DFT results

Crystal; Space group; Method; Result
lead sulfide; No. 194; HSE06 with spin-orbit coupling; "HSE06+SOC band gap 0.04 eV; E_inv (HSE06, negative for inverted bands) -0.04 eV; topologically nontrivial band gap calculated with HSE06 0.04 eV"
Na1 S1 Sn1; No. 164; HSE06 with spin-orbit coupling; HSE06+SOC band gap 0.09 eV
S6 Sb1 Ta2 Tc1; No. 12; HSE06 with spin-orbit coupling; "HSE06+SOC band gap 0.46 eV; topologically nontrivial band gap calculated with HSE06 0.46 eV"
Po1 Sn1; No. 166; HSE06 with spin-orbit coupling; "HSE06+SOC band gap 0.00 eV; E_inv (HSE06, negative for inverted bands) -0.87 eV; topologically nontrivial band gap calculated with HSE06 0.00 eV"